clean surface of InGaZnO₄ in the amorphous phase, Cl atom (bonded to Ti, and to Ga of the surface) of intact adsorbed TiCl4, 0.86 nm⁻² coverage by r²SCAN+rVV10 (remark: one small patch, and a learned potential made the glass) => bond length d(Cl-Ti) 2.33 Å, Cl(adsorbate)-Ga(surface) bond distance 2.54 Å, z coordinate relative to the highest non-hydrogen atom of the slab without adsorbate 0.4 Å
amorphous SiO2 with 4.1 OH per nm², band of the bend of OH bonded to Si (mixed with the antisymmetric N-C stretch of CH3 bonded to N; the highest in wavenumber of 3 such; one mode per cell) at the reacting site after the step O-H* + SiMe2(NMe2)2 → O-SiMe(NMe2)2* + CH4, 1.5 nm² cell by rev-vdW-DF2 (remark: such values missed their lab check in r2SCAN+rVV10; one small patch, and a learned potential made the glass; the product may have lower forms) => harmonic vibrational wavenumber ν̃ 1215 cm-1